Computed values

Q: What does r²SCAN+rVV10 give for Tl4Hg3 (I-43d, No. 220)?
A: The mean atomic volume is 28 Å^3/atom.

Q: What does r2SCAN give for Rh2Sn3 (P-3m1)?
A: The formation energy from the elements is -0.4 eV per atom.

Task: estimate the r2SCAN result for orthorhombic LaGaO3 (Pnma).
Answer: hole effective mass in the heaviest direction 2.34 mₑ, energy separation between the highest and second-highest valence bands at the VBM k-point 0.00 eV, smallest splitting between the lowest and next conduction bands near the conduction band minimum 0.50 eV, minimum VB1–VB2 splitting over states near the VBM 0.00 eV, absolute CBM offset between spin channels 0.00 eV and depth of the highest opposite-spin valence state below the valence band maximum 0.00 eV

Q: What does r²SCAN+rVV10 give for PtTaTe5 (Cmcm, No. 63)?
A: The mean atomic volume is 28 Å^3/atom.

Q: What does r2SCAN give for Ni2Ca (P6/mmm, No. 191)?
A: The formation energy from the elements is 0.0 eV per atom.

Task: estimate the r²SCAN+rVV10 result for TiCa2S4 (Pnma, No. 62).
Answer: calculated band gap Eg 2.6 eV

Task: estimate the r²SCAN+U+rVV10 result for MnRb2Br4 (I4/mmm, No. 139).
Answer: mean atomic volume 34 Å^3/atom

Q: What does r2SCAN give for Ga3Ca4Te (Cmcm, No. 63)?
A: The mean atomic volume is 28 Å^3/atom.

Q: What does r²SCAN+rVV10 give for WI4F2 (C2/m, No. 12)?
A: The net magnetic moment μ is 0.0 μB/atom.

Task: estimate the r2SCAN result for Cs2SnICl3 (Aem2).
Answer: ε_elec from r2SCAN 3.75

Q: What does r²SCAN with spin-orbit coupling give for Bi2Po2Te (P-3m1, No. 164)?
A: The Eg (r2SCAN+SOC) is 0.00 eV and the r2SCAN topological gap is 0.00 eV.

Q: What does r²SCAN+rVV10 give for ZrSnTe (P4/nmm)?
A: The net magnetic moment μ is 0.0 μB/atom.

Task: estimate the HSE06 result for cristobalite-type BPO4 (I-4).
Answer: calculated band gap Eg 9.5 eV

Task: estimate the r2SCAN result for ScTcB2 (Pnma).
Answer: ρ_calc 5.99 g cm⁻³, energy above the convex hull of competing phases 9 meV/atom, energy of cohesion 6.41 eV per atom and total DOS at the Fermi energy 0.11 per eV per atom

Task: estimate the phonons alone in PBEsol, at 300 K result for Ga2TiHf (P4/mmm, No. 123).
Answer: electron mean free path at 300 K 5.4 nm

Task: estimate the PBEsol, quasi-harmonic to first order result for ZrOsSb (F-43m).
Answer: PBEsol coefficient of linear thermal expansion (CLTE) at 300 K, averaged over the three axes 7.5 ppm/K, DFT-PBEsol average linear TEC in the range 300–1000 K 7.8 ppm/K and thermodynamic Gruneisen parameter γth from PBEsol at T = 300 K 1.81